First-principles data

CeAgO(AsO4) in C2/c by r²SCAN -> energy above the ground-state hull 35 meV/atom, cohesive energy (E_coh) 4.98 eV per atom, mass per unit volume 5.25 g cm⁻³